{"formula": "AuIn2", "sg": "P4/nmm", "xc": "r²SCAN", "DOS near EF (about ±0.2 eV) [states/eV per atom]": 0.351, "Drude ħω_p (rms average over x, y and z) [eV]": 7.860, "in-plane Drude plasma frequency [eV]": 7.980, "intraband plasma frequency ωp (E ∥ c) [eV]": 7.613, "⟨ρλ⟩ (orientational average) [10⁻¹⁶ Ω m²]": 10.19, "ab-plane ρ × λ [10⁻¹⁶ Ω m²]": 9.815}
{"formula": "LaSc2NSe2", "sg": "P-3m1", "xc": "mBEEF", "DOS near EF (about ±0.2 eV) [states/eV per atom]": 0.401}
{"formula": "Y3CuSi2Al3", "sg": "P-62m", "case": "on the lattice of Y3CuGa2Al3", "xc": "SCAN", "DOS near EF (about ±0.2 eV) [states/eV per atom]": 0.453}
{"formula": "SnGe", "sg": "P3m1", "xc": "WC", "DOS near EF (about ±0.2 eV) [states/eV per atom]": 0.153}
{"formula": "MgSrPdAg", "sg": "R3m", "xc": "HSE06", "DOS near EF (about ±0.2 eV) [states/eV per atom]": 0.314, "average Fermi velocity [10⁵ m/s]": 9.090}
{"formula": "L12 TaIr3", "sg": "Pm-3m", "xc": "LDA (VWN)", "DOS near EF (about ±0.2 eV) [states/eV per atom]": 0.382, "average Fermi velocity [10⁵ m/s]": 5.970}
{"formula": "Nb5Cr", "sg": "Cmmm", "xc": "r²SCAN", "remark": "doubtful: the average over energy may be far from the value at the Fermi level itself, and can even change the other way", "DOS near EF (about ±0.2 eV) [states/eV per atom]": 1.214}
{"formula": "ZrTi2AlB", "sg": "P4/mmm", "xc": "HSEsol", "DOS near EF (about ±0.2 eV) [states/eV per atom]": 0.435, "G_Hill [GPa]": 109.5, "modulus of elasticity (Hill average) [GPa]": 261.5, "second-order elastic constant C11 [GPa]": 333.5, "second-order elastic constant C12 [GPa]": 54.92, "second-order elastic constant C13 [GPa]": 38.84}
{"formula": "Zn2LaInSi", "sg": "I4mm", "xc": "SCAN", "DOS near EF (about ±0.2 eV) [states/eV per atom]": 0.312}
{"formula": "Sn3SiGe4", "sg": "Cm", "case": "ε_[001] = +3%, uniaxial", "xc": "vdW-DF3-opt2", "DOS near EF (about ±0.2 eV) [states/eV per atom]": 0.115}
{"formula": "NbTiC", "sg": "P4/nmm", "xc": "mBEEF", "DOS near EF (about ±0.2 eV) [states/eV per atom]": 0.577}
{"formula": "Cr2Mn3Al", "sg": "P4/mmm", "case": "(001) biaxial strain, ε = +3%", "xc": "HSEsol", "DOS near EF (about ±0.2 eV) [states/eV per atom]": 0.167, "strain energy [meV per atom]": 36.77, "average in-plane stress (σxx + σyy)/2 (tensile > 0) [GPa]": 17.42}
{"formula": "Ti2Rh", "sg": "I4/mmm", "case": "(001) biaxial strain, ε = -3.6%", "xc": "HSE06", "remark": "doubtful: the average over energy may be far from the value at the Fermi level itself, and can even change the other way", "DOS near EF (about ±0.2 eV) [states/eV per atom]": 0.348}
{"formula": "Y4Au3Li", "sg": "P4/mmm", "case": "ε_biax = +2.4% in the (001) plane, all other strains zero", "xc": "PBEsol", "DOS near EF (about ±0.2 eV) [states/eV per atom]": 0.698, "strain energy [meV per atom]": 12.84, "average in-plane stress (σxx + σyy)/2 (tensile > 0) [GPa]": 3.574}
{"formula": "Mo4ZnC2P", "sg": "P-6m2", "xc": "optB86b-vdW", "DOS near EF (about ±0.2 eV) [states/eV per atom]": 0.485}
{"formula": "LaNiAs", "sg": "I41md", "case": "on the lattice of LaPtAs", "xc": "HSE06", "DOS near EF (about ±0.2 eV) [states/eV per atom]": 0.235}
{"formula": "RuPt2", "sg": "I4/mmm", "xc": "PBEsol", "DOS near EF (about ±0.2 eV) [states/eV per atom]": 1.099, "average Fermi velocity [10⁵ m/s]": 3.445}
{"formula": "GdCo2Ge2", "sg": "I4/mmm", "xc": "r²SCAN", "remark": "not the ground state", "DOS near EF (about ±0.2 eV) [states/eV per atom]": 0.606, "DOS spin polarization near EF [%]": 28.86, "max. atomic spin moment ms [μB]": 7.125}
{"formula": "NbW4Mo", "sg": "C2/m", "case": "pressure: 4 GPa", "xc": "v2-sregTM", "DOS near EF (about ±0.2 eV) [states/eV per atom]": 0.393}
{"formula": "InAl2NSb2", "sg": "Cm", "xc": "HSE03", "DOS near EF (about ±0.2 eV) [states/eV per atom]": 0.211}
{"formula": "SrCuRuGe2", "sg": "I-4m2", "xc": "PBEsol", "DOS near EF (about ±0.2 eV) [states/eV per atom]": 0.626, "G_Hill [GPa]": 40.35, "modulus of elasticity (Hill average) [GPa]": 104.2, "second-order elastic constant C11 [GPa]": 142.7, "second-order elastic constant C12 [GPa]": 49.44, "second-order elastic constant C13 [GPa]": 67.85}
{"formula": "In2Au3Sb5", "sg": "R3m", "xc": "mTASK", "DOS near EF (about ±0.2 eV) [states/eV per atom]": 0.462}
{"formula": "MgPdTe", "sg": "F-43m", "xc": "LAK", "DOS near EF (about ±0.2 eV) [states/eV per atom]": 0.052}
{"formula": "SnSb", "sg": "R3m", "case": "constrained to the BiSb lattice", "xc": "optB86b-vdW", "DOS near EF (about ±0.2 eV) [states/eV per atom]": 0.568, "average Fermi velocity [10⁵ m/s]": 10.21}